tetragonal Ni₃PtGe₂Si₂ (P4mm, tetragonal) by GGA-PBE -> mean atomic volume 13 Å3/atom
monoclinic AlGaYN₃ (Cm, monoclinic) by GGA-PBEsol -> enthalpy of formation -1.2 eV per atom
orthorhombic Re₂WTaP₄ (Amm2, orthorhombic) by PET-OMat-S (machine-learned potential) -> enthalpy of formation -0.4 eV per atom
orthorhombic Zr₃HfO₈ (Pmm2, orthorhombic), ε_biax = +1% in the (010) plane by GGA-PBEsol -> E(ε) − E(0) 2.287 meV atom⁻¹, average in-plane normal stress (+ tensile, − compressive) 2.981 GPa
MnCoS (P-43m) by BLYP (remark: doubtful: it includes the strain energy of another functional's geometry) -> ΔE vs. F-43m order 147.6 meV atom⁻¹
cubic disilver oxide, uniaxially strained by +0.75% along [110] by GGA-PBEsol -> ρ_calc 7.398 g cm⁻³, average distance from each atom to its closest neighbor 2.036 Å, smallest first-neighbour distance of oxygen 2.036 Å, longest O bond length in the first coordination shell 2.037 Å, mean transverse normal strain -0.385 %; vs measured: unstrained Ag2O (cubic, Pn-3m): density = 7.22 g/cm³ (298 K)
tetragonal HfSi₅N₈ (I-4, tetragonal), +1.6% uniaxial deformation along [001], cell otherwise fixed by PBE0@PBE -> calculated E_g 5.4 eV
hexagonal PtIr₃Cu₆ (P-6m2, hexagonal), at 4 GPa by DFT-LDA -> mean atomic volume 12 Å3/atom